According to DFT (r2SCAN), Fe4Rh2Pd3 [P-3m1] has a Rh magnetic moment of 0.98 Bohr magnetons. At the DFT (r2SCAN) level, trigonal Rh2PtZn3 [P-3m1] shows an interband ε2 at 3 eV of 11 and an interband ε2 at 5 eV of 4.6. At the DFT (r2SCAN) level, orthorhombic Ti3VRh2 [Cmmm] shows an electric field gradient Vzz at V of -4.45 ×10²¹ V/m², an EFG asymmetry parameter η at the V site of 0.02, a V NQCC (absolute value) of 5.59 MHz, a frequency of the uppermost V NQR line of 1.20 MHz, an electric field gradient Vzz at Rh of 3.67 ×10²¹ V/m² and an EFG asymmetry parameter η at the Rh site of 0.13. According to DFT (r2SCAN), Y2PdGa10 [I4/mmm] has a mean Bader charge on yttrium atoms of 1.67 e, a mean Bader charge on palladium atoms of -0.96 e and a mean Bader charge on gallium atoms of -0.24 e. According to DFT (r2SCAN), tetragonal Sr2Pt4Zn3Si [P-4m2] has a mean Bader basin volume V_Bader of Sr of 17.7 Å^3, a mean Bader basin volume V_Bader of Pt of 25.3 Å^3, a mean Bader basin volume V_Bader of Zn of 13.7 Å^3 and a mean Bader basin volume V_Bader of Si of 14.2 Å^3. At the DFT (r2SCAN) level, tetragonal V5MoRu4 [P4/mmm] shows a bulk modulus of 251 GPa. According to r2SCAN+rVV10, monoclinic N2TeSe2 [C2/m] has a mean Bader basin volume V_Bader of N of 18.9 Å^3, a mean Bader basin volume V_Bader of Te of 22.0 Å^3 and a mean Bader basin volume V_Bader of Se of 33.7 Å^3. According to r2SCAN shifted to the HSE06 gap, Li5CuO2S [P4/mmm] has a refractive index n (λ → ∞) of 1.89, an electronic dielectric constant of 3.57, a n(589 nm) of 1.95, a long-wavelength birefringence of 0.029, a 589 nm birefringence of 0.045 and an Abbe number Vd of 20. According to r2SCAN+rVV10, monoclinic Rb2PbSn2Se4 [C2/m] has a VB1–VB2 splitting of 0.85 eV. At the DFT (r2SCAN) level, orthorhombic La2Mg4RhPt [Amm2] shows a DOS at EF of 0.58 per eV per atom. According to r2SCAN+rVV10, Ba2NiGe [R3m] has a bulk modulus of 18 GPa. According to DFT (r2SCAN), trigonal AgBiTeO6 [P-31c] has a spectral position of the reflectivity minimum of 610 nm and a reflectivity at the dip of 10 %.